Q: What does r2SCAN give for an O atom (bonded to 1 In, 1 Ga and 2 Zn; to 1 In, 1 Ga and 1 Zn without the defect; 3.79 Å from the defect) at an O vacancy (charge +2; the missing O was bonded to 1 In, 1 Ga and 1 Zn; nearest metals In at 2.1 Å, Ga at 2.3 Å, Zn at 2.4 Å, In at 3.0 Å and In at 3.4 Å) in amorphous InGaZnO4 (remark: such values missed their lab check; a learned potential made the glass)?
A: The quadrupole coupling C_Q of ¹⁷O is 3.68 MHz and the field-gradient asymmetry η is 0.66.